| Crystal | Space group | System | Theory | Result |
|---|---|---|---|---|
| tetragonal Zr-Nb-Al compound ZrNbAl₆ | P4/mmm | (101) surface plane | DFT (r2SCAN) | work function 4.37 eV |
| monoclinic Ag₃MnF₇ (silver manganese fluoride) | Cm | - | r²SCAN+rVV10 | density 5.81 g/cm³; energy above competing phases 14 meV/atom; cohesive energy 3.64 eV/atom |
| tetragonal Sc-Zr-In compound ScZr₂In | P4/mmm | - | DFT (r2SCAN) | shear modulus 41 GPa; Young's modulus 106 GPa |
| monoclinic Cu₂GeTe₃ | Cc | (100) surface plane | DFT (r2SCAN) | surface energy 0.35 J/m² |